* NaBiNiO4 (Imma): r2SCAN+U shifted to the HSE06 gap calculated absorption onset relative to the band gap 1.20 eV, lowest photon energy with direct absorption coefficient α_dir ≥ 10 μm⁻¹ 3.36 eV, 589 nm absorption coefficient due to k-conserving transitions 0.063 per μm, photovoltaic efficiency limit of a 0.5 μm film from direct optical transitions 5.4 %
* monoclinic Mn(C₄H₄N₂)₂(SeCN)₂ (C2/m, No. 12): r2SCAN+rVV10 shifted to the HSE06 gap calculated absorption onset relative to the band gap 0.02 eV, lowest photon energy with direct absorption coefficient α_dir ≥ 10 μm⁻¹ 3.66 eV, 589 nm absorption coefficient due to k-conserving transitions 0.00 per μm, photovoltaic efficiency limit of a 0.5 μm film from direct optical transitions 10.3 %
* monoclinic Au₃TlO₆ (C2/m, No. 12): r2SCAN+rVV10 shifted to the HSE06 gap calculated absorption onset relative to the band gap 0.58 eV, lowest photon energy with direct absorption coefficient α_dir ≥ 10 μm⁻¹ 3.22 eV, 589 nm absorption coefficient due to k-conserving transitions 0.00 per μm, photovoltaic efficiency limit of a 0.5 μm film from direct optical transitions 3.6 %
* Li5Co3O8 (C2/m): r2SCAN+U shifted to the HSE06 gap calculated absorption onset relative to the band gap 0.05 eV, lowest photon energy with direct absorption coefficient α_dir ≥ 10 μm⁻¹ 2.51 eV, 589 nm absorption coefficient due to k-conserving transitions 0.00 per μm, photovoltaic efficiency limit of a 0.5 μm film from direct optical transitions 15.6 %
* CrN6H18I7 (C2/m): r2SCAN+U+rVV10 shifted to the HSE06 gap calculated absorption onset relative to the band gap 0.15 eV, lowest photon energy with direct absorption coefficient α_dir ≥ 10 μm⁻¹ 2.55 eV, 589 nm absorption coefficient due to k-conserving transitions 0.00 per μm, photovoltaic efficiency limit of a 0.5 μm film from direct optical transitions 12.0 %
* C19H16ClNO (P-1): r2SCAN+rVV10 shifted to the HSE06 gap calculated absorption onset relative to the band gap 0.12 eV, lowest photon energy with direct absorption coefficient α_dir ≥ 10 μm⁻¹ 2.86 eV, 589 nm absorption coefficient due to k-conserving transitions 0.00 per μm, photovoltaic efficiency limit of a 0.5 μm film from direct optical transitions 6.3 %
* monoclinic V₂AgO₆ (C2/c, No. 15): r2SCAN shifted to the HSE06 gap calculated absorption onset relative to the band gap 0.08 eV, lowest photon energy with direct absorption coefficient α_dir ≥ 10 μm⁻¹ 1.90 eV, 589 nm absorption coefficient due to k-conserving transitions 17 per μm, photovoltaic efficiency limit of a 0.5 μm film from direct optical transitions 23.2 %
* orthorhombic NpZnCsSe₃ (Cmcm, No. 63): r2SCAN+rVV10 shifted to the HSE06 gap calculated absorption onset relative to the band gap 0.11 eV, lowest photon energy with direct absorption coefficient α_dir ≥ 10 μm⁻¹ 2.32 eV, 589 nm absorption coefficient due to k-conserving transitions 5.1 per μm, photovoltaic efficiency limit of a 0.5 μm film from direct optical transitions 24.4 %